First-principles data

With r2SCAN, we obtain for Ca₂NH (P-3m1) an E_form of -0.9 eV per atom.
With OFR2, we obtain for CaSnTe₂ (P4/mmm) an E_form of -1.0 eV per atom.